Ta3Te (space group Pm-3n) was studied in GGA-PBE, where its E_form equals 0.1 eV per atom. Within r²SCAN, Ga2Pt2Cs (space group I4/mmm) is found to have a net spin moment of 0.0 μB/atom. Within r²SCAN, Zr3Sc3N2S4 (space group P-6m2) is found to have a D_calc of 5.00 g/cm3, a signed distance to the hull of all other phases (positive above) of 58 meV per atom, a cohesive energy (E_coh) of 6.18 eV per atom and a D(E_F) of 0.33 per eV per atom. Within r2SCAN+D3, SiH4 (space group I-42m) is found to have a D_calc of 0.84 g/cm3 and a signed distance to the hull of all other phases (positive above) of 3 meV per atom. BiMn2Sb (space group P-6m2) was studied in r2SCAN with spin-orbit coupling in second variation, where its magnetic anisotropy energy density K calculated with the r²SCAN functional equals 2.47 MJ/m³, its E_MCA per magnetic atom from r2SCAN equals 0.710 meV and its r2SCAN m_orb at the site with the largest local moment equals 0.042 μ_B. Within r²SCAN, CoScB2 (space group Pnma) is found to have an E_form of -0.7 eV per atom. P8Cl (space group C2/m) was studied in r2SCAN+rVV10, where its shear modulus μ equals 19.2 GPa and its elastic modulus (E) equals 47.4 GPa. V2HfBaO8 (space group C2/m) was studied in DD-r2SCANH with spin-orbit coupling, where its theoretical E_gap equals 6.0 eV. Cs2PtAt6 (space group Fm-3m) was studied in r2SCAN+rVV10, where its net spin moment equals 0.0 μB/atom. Within r²SCAN, Pt2LuGe2 (space group P4/nmm) is found to have a V/N of 18 Å³/atom. Mn11Co4O24 (space group Cm) (transition: Curie) was studied in r2SCAN+U fit to orders, where its mean-field estimate of the Curie point from J_ij fitted to spin-configuration energies equals 306 K, its Curie–Weiss temperature Θ_CW from exchange parameters fitted to magnetic orderings equals 12 K, its width of the magnon spectrum from mapping the energies of magnetic orders onto a spin model equals 94 meV and its spin-wave stiffness constant from a fit to the energies of magnetic configurations equals 142 meV Å². Cr5S7Cl (space group R3m) was studied in GGA-PBE, where its net spin moment equals 0.0 μB/atom. In experiments on Mn2O3 (phase not stated), the formation enthalpy is -971 kJ/mol (298 K). Mn2O3 (space group R-3) was studied in GGA-PBE, where its E_form equals -1.6 eV per atom. CoSi (space group Pnma) was studied in r²SCAN, where its maximum local magnetic moment equals 0.71 μ_B, its μ_0M equals 0.00 T and its energy by which FM order is favored over the best competing order equals -31.4 meV per magnetic atom. In the lab, NaOH (α, Cmcm) shows a formation enthalpy of -426.6 kJ/mol, or -1.474 eV/atom (298 K). Within r2SCAN+D3, NaOH (space group I4_1md) is found to have an E_form of -1.4 eV per atom. Within r2SCAN+U, VTl2F6 (space group I4/mmm) (remark: the magnetic order is undecided) is found to have a net spin moment of 0.1 μB/atom.